First-principles data

Crystal	Theory	Remark	Energy relative to an adatom on the pristine sheet (at its deepest site) [eV]
one Br atom on free-standing graphene with a single C vacancy	RPBE-D3(0) on r2SCAN+rVV10 geometries	barely checked against measurements	-1.78
one P atom on free-standing monolayer h-BN with a vacancy cluster of one N and its three nearest neighbours	r2SCAN+rVV10	barely checked against measurements; bonds of the sheet break open	-8.32